Computed values

formula, space group, case, functional, remark, result
the gas-phase silylation NiCl2 + Si2Cl6 → Ni(SiCl3)Cl + SiCl4, -, -, ωB97M-V//ωB97X-D3(BJ), not checked against measurements; an atom bridges the metal and another atom in the product, reaction enthalpy at 298 K 4.6 kJ/mol; Gibbs energy of reaction at 100 °C and 1 bar 3.0 kJ/mol; Gibbs energy of reaction at 200 °C and 1 bar 1.6 kJ/mol; Gibbs energy of reaction at 300 °C and 1 bar 0.0 kJ/mol; Gibbs energy of reaction at 400 °C and 1 bar -1.7 kJ/mol
amorphous gallium zinc oxide with an atomic Ga:Zn ratio of 2:1, -, "Ga atom (bonded to 4 O; 3.25 Å from the defect) (the higher in coupling of 2 such) at an O vacancy holding two H (charge 0; as two H on metals; the missing O was bonded to 2 Ga and 1 Zn; nearest metals Ga at 2.0 Å, Zn at 2.0 Å, Ga at 2.3 Å, Ga at 3.2 Å and Ga at 3.2 Å)", HSE06 on r2SCAN geometries, such values missed their lab check; a learned potential made the glass, quadrupole coupling C_Q of ⁷¹Ga 25.3 MHz
elementary step Ni(PF3)4* → Ni(PF3)3* + PF3* on the Al/Ni termination of NiAl(110) in the presence of 21.9 preadsorbed Ni atoms/nm², -, in-plane cell area 1.64 nm², RPBE//rev-vdW-DF2, "may include the slab's own magnetism; the program warned about an electronic state; only an estimate, as no saddle converged; further bonds break past the saddle; the reactant is unbound in this method, so this means little", activation barrier from the adsorbed reactant 1.39 eV
ScAl, Pm-3m, "Cr migration by the vacancy mechanism, on Sc's site, paired with a vacancy of Sc, rich limits set by the pure elements or spontaneous vacancies, ignoring other compounds", optB86b-vdW on r2SCAN geometries, "the same calculation in r2SCAN missed its lab check; the whole cell distorts, so it may depend on the cell's size; an upper bound; diffusion in real samples may be far faster", activation energy of diffusion with equilibrium vacancies (Sc-rich) 2.59 eV; activation energy of diffusion with equilibrium vacancies (Al-rich) 1.64 eV
formation of Hf(N(CH3)2)* and (Cp)* from Hf(N(CH3)2)(Cp)* on HfN(100) with a terminating layer of Hf and N atoms, -, -, harmonic transition-state theory on optB88-vdW//rev-vdW-DF2, "the same calculation in rev-vdW-DF2 missed its lab check on barriers; close to its periodic image, so may depend on the cell's size", "log10 of the forward rate constant in s⁻¹ (200 °C) -5.7; log10 of the forward rate constant in s⁻¹ (300 °C) -2.3; log10 of the forward rate constant in s⁻¹ (400 °C) 0.0; log10 of the backward rate constant in s⁻¹ (300 °C, per site at unit coverages) 7.6"
cubic NbN (niobium mononitride), Fm-3m, "strained along the (111) plane normal, no lateral cell relaxation", DFT (r2SCAN), "in r2SCAN the structure is unstable, or nearly so, even before it's strained", distance between the Nb-N neighbours that the load stretches most (at 33% tensile strain) 2.472 Å; distance between the Nb-N neighbours that the load stretches most (at 36% tensile strain) 2.498 Å; distance between the Nb-N neighbours that the load stretches most (at 39% tensile strain) 2.525 Å; distance between the Nb-N neighbours that the load stretches most (at 42% tensile strain) 2.552 Å; distance between the Nb-N neighbours that the load stretches most (at 45% tensile strain) 2.579 Å; distance between the Nb-N neighbours that the load stretches most (at 48% tensile strain) 2.607 Å
initially clean Ge(100)-p(2×2) (asymmetric dimers) with 12.5 Cl/nm² added, -, "recoil ejection of Cl from the surface, outermost Cl coordinated to 1 Ge of the surface, kicked straight out along the normal, lateral cell area 1.28 nm², 0 K", RPBE on r2SCAN geometries, the same calculation in r2SCAN missed its lab check on differences between elements' cohesive energies, frozen-atom removal energy (to take neutral Cl far away with every atom frozen) 3.24 eV
amorphous indium gallium oxide with an atomic In:Ga ratio of 2:1, -, "O atom (bonded to 2 In and 1 Ga; 3.46 Å from the defect) at an O vacancy holding one H (charge -1; as H on metal; the missing O was bonded to 1 In and 2 Ga; nearest metals In at 1.5 Å, Ga at 2.1 Å, Ga at 2.1 Å, In at 3.2 Å and Ga at 3.4 Å)", DFT (r2SCAN), "such values missed their lab check; a learned potential made the glass; the structure isn't a minimum in HSE06; it may ionize in a larger cell; metals trap two of the electrons, and in HSE06 such forms are almost never as stable as charge +1", quadrupole coupling C_Q of ¹⁷O 4.57 MHz; field-gradient asymmetry η 0.10
the reaction IrCl(CO)3* → Ir(CO)3* + Cl* on Ir(111) precovered with 5.8 CO per nm², -, 1.03 nm² cell, harmonic transition-state theory on r2SCAN+rVV10//rev-vdW-DF2, "the same calculation in rev-vdW-DF2 missed its lab check on clean surfaces' barriers; the layer rearranges into a higher form than its reference, and a lower one may exist; may be too fast, as any rise to the separated fragments isn't counted", "log10 of the forward rate constant in s⁻¹ (200 °C) 9.9; log10 of the forward rate constant in s⁻¹ (300 °C) 10.4; log10 of the forward rate constant in s⁻¹ (400 °C) 10.8; log10 of the reaction probability per collision from the gas (300 °C, if the layer doesn't block it) 0.0"
bare monoclinic HfO2(-111), -, "reaction Hf(Me2amd)2* + H(Me2amd)(g) → Hf(Me2amd)3* + H* (on O) (Me2amd = N,N'-dimethylacetamidinate) at a top Hf atom (originally bonded to 6 O), 1.31 nm² cell", r2SCAN+rVV10, not checked against measurements; a state may be metastable; crowded by its periodic images; the last uptake includes an O atom's return to its site, reaction energy of the ligand's uptake -0.16 eV
bare (110) face of rutile TiO2, -, "reaction SiH3(NiPr2) → SiH3* + NiPr2* (dissociative adsorption), A = 1.15 nm² per surface cell", r2SCAN+rVV10, not checked against measurements; sensitive to the slab's thickness, "adsorption energy before reaction (negative if bound) -1.03 eV; reaction energy (from the separated reactants to the product) -1.68 eV; reaction energy (from the separated reactants to the product, at the best site found) -1.87 eV"
Al(111) (clean surface), -, "ordered monolayer of the thiol C8H18S (R-SH → RS* + ½ H2, R = octyl), grafting density 3.63 molecules/nm², 1 per simulation cell", BEEF-vdW on rev-vdW-DF2 geometries, this kind of calculation missed its lab check; such changes were mostly too negative; a thicker slab binds a little more weakly, change in work function on coating -0.79 eV
hexagonal Pd2Si (palladium silicide), P-62m, "boron at an interstitial site, alternative low-energy site, B coordinated by 6 Pd and 2 Si, host Si displaced off lattice sites, 1.06 Å from the nearest ideal Si site", r2SCAN+rVV10 on rescaled r2SCAN geometries, not checked against measurements, "relative energy (above r2SCAN's most stable site, which has B next to 2 Si and 3 Pd; without zero-point energy) 0.10 eV"
the gas-phase dissociative electron attachment e⁻ + TeH(hmds) → TeH + hmds⁻, -, hmds: bis(trimethylsilyl)amido, r2SCAN-D4//ωB97X-D3(BJ), not checked against measurements, thermochemical threshold energy at 0 K -0.39 eV
amorphous indium zinc oxide with an atomic In:Zn ratio of 1:5, -, "In atom (with a share of the trapped electrons; neighbours O at 2.12, 2.15 and 2.20 Å; nearest metal Zn at 2.73 Å; 4.56 Å from the defect) at interstitial H (charge -1; as a hydroxyl; nearest metals Zn at 2.4 Å, Zn at 2.6 Å, Zn at 2.7 Å, Zn at 2.9 Å and Zn at 3.0 Å)", DFT (r2SCAN), "a learned potential made the glass; it may ionize in a larger cell; metals trap two of the electrons, and in HSE06 such forms are almost never as stable as charge +1", gain of s electrons in the atom's sphere (relative to the same atom without the defect) 0.17
"Si0.5Ge0.5(100):OH,H with OH at the Si and H at the Ge of each dimer, alternating sides of the row", -, "recoil ejection of Si(OH) from the surface, one trajectory at a recoil energy of 8.413 eV, collective outward-normal kick to Si(OH), 2 Si-Si and 1 Si-Ge surface bonds, Si 2.18 Å below the highest atom, 1.22 nm² cell, 0 K", r2SCAN molecular dynamics, -, gain in potential energy (at 103.29 fs) 6.32 eV; gain in potential energy (at 130.29 fs) 6.42 eV
gas-phase ligand exchange Rh(acac)(cod) + SiH2Cl2 → RhH(cod) + SiHCl2OC(CH3)(CHC(CH3)(O)), -, "acac: acetylacetonate, cod: 1,5-cyclooctadiene", ωB97X-D3(BJ), -, reaction entropy at 298 K and 1 bar 21.3 J/(mol K); zero-point contribution to the reaction enthalpy -2.0 kJ/mol
the reaction N2H4* → NH2NH* + H* on Ru(0001) precovered with 1.9 (MeCp) per nm², -, 1.59 nm² cell, r2SCAN+rVV10//rev-vdW-DF2, not checked against measurements, reaction energy (each species adsorbed separately) -1.12 eV
"(Gd, F)-codoped Pbcn HfO2 with 6.25% of the cations replaced by Gd and 3.12% of the anions by F", -, "zero pressure, one Hf30Gd2O62F2 SQS", DFT-PBEsol, not checked against measurements, energy relative to the polar Pca21 phase 71.7 meV per formula unit
interstitial O in a non-crystalline In-Ga-Zn mixed oxide (In:Ga:Zn = 3:2:1 by moles of metal), -, "charge -2, as an oxide ion, with O bonded to Ga at 1.82 Å, Ga at 1.90 Å, In at 2.46 Å", DFT (r2SCAN), a learned potential made the glass, "highest harmonic wavenumber of the defect's atoms, with the host held 672 cm-1; Bader charge of that O -1.33 e"
NH2NH adsorbed on Mo(110) precovered with 2.3 (EtCp) per nm², -, 1.75 nm² cell, r2SCAN+rVV10//rev-vdW-DF2, the same calculation in rev-vdW-DF2 missed its lab check on clean surfaces, formation energy (against NH3(g) and H2(g)) 0.36 eV
wurtzite gallium(III) nitride, -, "tantalum at an interstitial site, spin magnetic moments of 0 and 1 μB in charge states +3 and +2, respectively", HISS, "the same atoms are lower as another defect; such barriers missed their lab check, and real ones can be far lower", classical capture barrier from the configuration-coordinate curves (electron capture at charge +3) 0.44 eV; Marcus capture barrier (electron capture at charge +3) 0.25 eV
"amorphous Si2N2O with 1.7 NH2, 3.4 OH and 3.4 NH per nm²", -, "etch step (*N)(*O)2Si(NH2) + HF(g) + H2O(g) → (*N)(*O)SiF(NH2) + *OH + H2O(g) (HF breaking the Si-O back bond, with H2O as the proton's relay), at the Si that starts bonded to O at 1.63, O at 1.64, N at 1.71 and N at 1.72 Å, whose 1.63 Å bond breaks, 1.18 nm² cell", HSE06-D3(BJ)//r2SCAN+rVV10, "one patch of a glass that a learned potential made; one site of one small amorphous model; the surface is metastable, as it has a lower form", "theoretical gap of the thin slab with its surface states (before the step) 5.19 eV; highest occupied level of the slab (before the step, relative to vacuum) -6.25 eV; lowest unoccupied level of the slab (before the step, relative to vacuum) -1.06 eV"
gaseous Ti(OEt)3, -, name: triethoxotitanium, G0W0@ωB97X-D3(BJ)//ωB97X-D3(BJ), not checked against measurements, "binding energy of occupied level 13 (counted from the highest, with levels of like energy grouped) 20.0 eV; binding energy of occupied level 14 (counted from the highest, with levels of like energy grouped) 20.1 eV; binding energy of occupied level 15 (counted from the highest, with levels of like energy grouped) 23.7 eV; binding energy of occupied level 16 (counted from the highest, with levels of like energy grouped) 29.8 eV"
cubic indium(III) oxide, -, "iron on the indium site, site In (S6), q = +1, 4 unpaired spins", hybrid DFT (HSE06), -, distance from Fe to O (the 4 nearest O) 1.93 Å; stretching force constant between Fe and O (the 4 nearest O) 4.1 eV/Å²; distance from Fe to O (the 5th to 6th nearest O) 2.14 Å; stretching force constant between Fe and O (the 5th to 6th nearest O) -0.3 eV/Å²
gaseous TeCl(SH), -, name: chloro(sulfanyl)tellurium, binary-encounter-Bethe (BEB) theory on G0W0 levels//ωB97X-D3(BJ), not checked against measurements, total electron-impact ionization cross section at 10 eV 0.362 Å²; total electron-impact ionization cross section at 12 eV 1.25 Å²; total electron-impact ionization cross section at 15 eV 3.40 Å²; total electron-impact ionization cross section at 20 eV 6.70 Å²; total electron-impact ionization cross section at 30 eV 10.7 Å²; total electron-impact ionization cross section at 50 eV 13.1 Å²
the reactant complex of the gas-phase ligand exchange WH2(O)Cl2 + BH3 → WH3(O)Cl + BH2Cl, -, singlet, ωB97X-D3(BJ), -, W-Cl distance (bond that the reaction breaks) 2.32 Å; W-Cl Mayer bond order (bond that the reaction breaks) 1.04; B-H distance (bond that the reaction breaks) 1.27 Å; B-H Mayer bond order (bond that the reaction breaks) 0.65; W-H distance (bond that the reaction forms) 2.00 Å; W-H Mayer bond order (bond that the reaction forms) 0.29
amorphous indium gallium oxide with an atomic In:Ga ratio of 1:5, -, "O atom (bonded to 3 Ga; 2.96 Å from the defect) at interstitial H (charge -1; as H on metal; nearest metals Ga at 1.6 Å, In at 2.3 Å, Ga at 3.0 Å, In at 3.1 Å and Ga at 3.2 Å)", LAK on r2SCAN geometries, such values missed their lab check; a learned potential made the glass; usually not the lowest form at this charge, quadrupole coupling C_Q of ¹⁷O 4.83 MHz
"OH- and H-passivated Si(100)-2×1 with one of each per dimer, lined up on opposite sides of the dimer row", -, "reaction O-H* + O-SiH3* → (O)2SiH2* + H2 (later ligand exchange; following O-H* + SiH3(NiPr2) → O-SiH3* + HNiPr2; the grafted Si is bonded to one O of the surface), in-plane supercell area of 1.18 nm²", HSE06-D3(BJ)//r2SCAN+rVV10, "its k-points omit Γ, so the gap may be too wide; may be largely strain", "theoretical gap of the thin slab with its surface states (after the step, with any gaseous product gone) 1.99 eV; highest occupied level of the slab (after the step, with any gaseous product gone, relative to vacuum) -5.43 eV; lowest unoccupied level of the slab (after the step, with any gaseous product gone, relative to vacuum) -3.43 eV"
quartz (silicon dioxide), P3221, "copper at an interstitial site next to gallium on the silicon site, charge -1, spin 1/2, about C1 symmetry, nucleus: Cu with 2 O at 1.96 to 2.29 Å and 1 Si at 2.34 Å, part of the defect and with the most spin", DD-PBE0 on HSE06 geometries, not checked against measurements; this charge is never the stable one, quadrupole coupling eQVzz/h of ⁶³Cu 49.0 MHz
"hydroxylated monoclinic HfO2(-111), with 2.3 terminal OH and 2.3 bridging OH per nm²", -, "band of the Hf-O stretch of OH bonded to Hf (one mode per cell) at the reacting site before the step O-H* + Si2Cl6 → O-Si(SiCl3)Cl2* + HCl (SiCl3 = trichlorosilyl), 1.3 nm² cell", rev-vdW-DF2, -, mean length of the stretching bonds 2.050 Å
bare β-Ga2O3(010), -, "reaction GaCl3* + NMe3(g) → GaCl3(NMe3)* at a top Ga atom (originally bonded to 3 O), 1.37 nm² cell", r2SCAN+rVV10, "not checked against measurements; a state may be metastable; the surface is metastable, as it has a lower form", reaction energy of the ligand's uptake -0.89 eV